Within HSE06 on r2SCAN geometries, an O atom (bonded to 2 In and 2 Zn at 1.92 to 2.28 Å) in amorphous InGaZnO_x (In/Ga/Zn molar ratio 2/1/3) (defect-free quenched configuration #5) (remark: such values missed their lab check; a learned potential made the glass) is found to have a quadrupole coupling C_Q of ¹⁷O of 2.31 MHz. An O atom (bonded to 2 In and 2 Ga; 3.50 Å from the defect) at interstitial H (charge -1; as a hydroxyl; nearest metals In at 2.5 Å, In at 2.5 Å, Zn at 2.5 Å, In at 2.8 Å and In at 3.0 Å) in amorphous InGaZnO_x (In/Ga/Zn molar ratio 4/1/1) was studied in r²SCAN (remark: such values missed their lab check; a learned potential made the glass; metals trap two of the electrons, and in HSE06 such forms are almost never as stable as charge +1; includes a lasting rearrangement of the glass), where its quadrupole coupling C_Q of ¹⁷O equals -3.13 MHz and its field-gradient asymmetry η equals 0.65. An O atom (bonded to 4 In; 3.54 Å from the defect) at interstitial H (charge +1; as a hydroxyl; nearest metals Ga at 2.5 Å, In at 2.7 Å, Zn at 2.8 Å, Ga at 3.1 Å and In at 3.1 Å) in amorphous InGaZnO_x (In/Ga/Zn molar ratio 3/2/1) was studied in r²SCAN (remark: such values missed their lab check; a learned potential made the glass; includes a lasting rearrangement of the glass), where its quadrupole coupling C_Q of ¹⁷O equals -3.23 MHz and its field-gradient asymmetry η equals 0.62. An O atom (bonded to 2 In and 1 Ga at 1.89 to 2.04 Å) in a-InGaO (In:Ga = 2:1) (defect-free quenched configuration #6) was studied in r²SCAN (remark: such values missed their lab check; a learned potential made the glass), where its quadrupole coupling C_Q of ¹⁷O equals 5.68 MHz and its field-gradient asymmetry η equals 0.29. An O atom (bonded to 3 Ga; 2.51 Å from the defect) at an O vacancy holding two H (charge 0; as two H on metals; the missing O was bonded to 1 In, 1 Ga and 1 Zn; nearest metals Zn at 2.1 Å, Ga at 2.2 Å, In at 2.6 Å, Ga at 2.8 Å and Zn at 3.1 Å) in amorphous In-Ga-Zn oxide (In:Ga:Zn = 1:4:1) was studied in r²SCAN (remark: such values missed their lab check; a learned potential made the glass), where its quadrupole coupling C_Q of ¹⁷O equals 4.47 MHz and its field-gradient asymmetry η equals 0.73. Within LAK on r2SCAN geometries, an O atom (bonded to 1 In, 1 Ga and 1 Zn; to 2 In and 1 Ga without the defect; 2.85 Å from the defect) at interstitial H (charge -1; as a hydroxyl; nearest metals Ga at 2.5 Å, In at 2.7 Å, In at 2.9 Å, In at 2.9 Å and In at 2.9 Å) in amorphous InGaZnO_x (In/Ga/Zn molar ratio 10/1/1) (remark: such values missed their lab check; a learned potential made the glass; metals trap two of the electrons, and in HSE06 such forms are almost never as stable as charge +1) is found to have a quadrupole coupling C_Q of ¹⁷O of -4.42 MHz. An O atom (bonded to 2 In and 1 Ga at 1.82 to 2.26 Å) in a-InGaO (In:Ga = 3:1) (defect-free quenched configuration #6) was studied in r²SCAN (remark: such values missed their lab check; a learned potential made the glass), where its quadrupole coupling C_Q of ¹⁷O equals 4.94 MHz and its field-gradient asymmetry η equals 0.60. Within r²SCAN, an O atom (bonded to 2 Ga; to 3 Ga without the defect; 1.68 Å from the defect) at an O vacancy (charge +2; the missing O was bonded to 3 Ga; nearest metals Ga at 1.6 Å, Ga at 2.0 Å, Ga at 2.1 Å, Ga at 3.6 Å and Ga at 3.6 Å) in Ga2O3 (amorphous) (remark: such values missed their lab check; a learned potential made the glass; includes a lasting rearrangement of the glass; the sign means little, as η is near 1) is found to have a quadrupole coupling C_Q of ¹⁷O of 5.22 MHz and a field-gradient asymmetry η of 0.99.